Simulation summary

* K-doped SnS (10^18.8 cm⁻³) grown at 300 °C with an anion share of 0.7: HSE (33% exact exchange) with charged-cell correction acceptor level 0.00140 eV
* Pt on As-terminated Si(110): our DFT code (LDA) electron barrier 1.06 eV, log10 of the density of mid-gap states 14.53 per eV and cm²
* NaInSe2 [R-3m]: r2SCAN+rVV10 magnetic moment 0.0 μB per atom
* Hg-S defect in Ga₃₂In₄N₃₆: HSE06 with charge correction, and PBE+U band edges corrected to HSE06 luminescence energy 2.02 eV
* BaCdZnO₃ [Imm2]: DFT-r2SCAN formation energy -1.9 eV per atom
* ZnAl₂Rh₂O₇ [R3m], (0001) slab: DFT-r2SCAN (remark: may be polar) surface energy 1.9 J/m²
* LiOH·H2O [C2/m]: DFT-r2SCAN magnetic moment 0.0 μB per atom
* alpha-gallium(III) fluoride: DFT-r2SCAN formation energy -2.9 eV per atom; vs measured: formation enthalpy -278 kcal/mol, or -3.01 eV/atom (single crystal, 298 K)
* Hf2ZrP2S [P-3m1]: the learned potential PET-MAD, at its own relaxed structure and not DFT's volume, as a learned potential alone relaxes it 18.10 Å³ per atom, formation energy, as a learned potential alone relaxes it -1.462 eV per atom, energy above rivals, as a learned potential alone relaxes it 118 meV per atom
* ThIr₃Si₂ [P6/mmm]: r2SCAN+rVV10 density 14.51 g/cm³, cohesive energy 7.47 eV/atom, states at Fermi level 0.31 per eV per atom
* InIO₅ [C2/c]: HSE06+D3 calculated band gap 2.5 eV
* YCo₂Si₂ [I4/mmm]: DFT-PBE density 5.95 g/cm³, energy above competing phases -84 meV/atom, cohesive energy 5.50 eV/atom, states at Fermi level 0.55 per eV per atom
* Rh/Rh(100) at 520 K and 0.03 ML/s: PBE hop and exchange barriers with kinetic Monte Carlo atoms swapped into the seed 0.0 %
* lucabindiite (KAs₄O₆Cl): optB86b-vdW density 3.68 g/cm³, energy above competing phases -14 meV/atom
* HfRhAu2 [Pmmn]: DFT-r2SCAN volume 17 Å³ per atom
* CsAs4O6I [P6/mmm]: r2SCAN+rVV10 magnetic moment 0.0 μB per atom
* LuCo₂B₂C [I4/mmm]: DFT-r2SCAN largest atomic moment 0.95 μB, magnetisation 0.00 T, size of the spin polarisation at Fermi level 0.0 %, lead of parallel spins over the best other order -29 meV per magnetic atom
* CsErS₂ [R3̄m]: r2SCAN+rVV10 density 5.42 g/cm³, energy above competing phases -85 meV/atom
* TaS₂Br₂ [P1̄], (001) slab: r2SCAN+rVV10 semilocal ionisation energy 5.36 eV, semilocal electron affinity 3.73 eV
* MgSnI₄ [C2/m], (100) slab: vdW-DF-cx ionization energy 5.6 eV
* Cd₂SnF₆ [P3̄1m]: r2SCAN+rVV10, averaged at 300 K mean hole mass 1.27 mₑ
* YBC₃ [Pmm2], NM calculation: r2SCAN+rVV10 formation energy -0.1 eV per atom
* H|Ge4|H at −2.5% strain with 4.5×10¹² electrons per cm²: our DFT code (LDA, rigid bands) Stark shift of the gap -27 meV, gate voltage 1.33 V, capacitance-equivalent thickness 2.22 nm
* HCC–Si–S–Si–Cl surface dimer under −1% strain: VASP (PBE, initial state) Si 2p shift of the right atom 0.73 eV
* Ta-doped MoS₂ (10^20.2 cm⁻³) grown at 1100 °C with an anion share of 0: VASP (PBEsol with hybrid band edges) log10 of the holes per cm³ 19.10, supersaturation -0.464 eV
* TaPtSi [Pnma]: DFT-r2SCAN magnetic moment 0.0 μB per atom
* gallium-doped germanium with a dopant concentration of 10^20.25 cm⁻³, grown at 900 °C under a hydrogen partial pressure of 10^0 bar and subsequently annealed at 725 °C: HSE (25% exact exchange in Si, 33% in Ge) acceptor level 0.00983 eV
* Ni₂Cu₃Al₆ [P3̄m1]: DFT-r2SCAN formation energy -0.4 eV per atom
* HfNF [R-3m]: r2SCAN+D4 density 10.23 g/cm³, energy above competing phases 46 meV/atom
* PbZr₃Si₄O₁₆ [Cm]: r2SCAN+rVV10 magnetic moment 0.0 μB per atom
* BaBi₂O₆ [P3̄1m]: optB86b-vdW formation energy -1.5 eV per atom
* bismuth in the (001) face of silicon at +2 percent strain with the antimony chemical potential set to Δμ = −0.52 eV: our DFT code (LDA) surface energy 0.966 J/m², clearing potential -0.942 eV, mean surface stress 0.253 N/m, distance to a phase boundary 0.41 eV, segregation energy -1.66 eV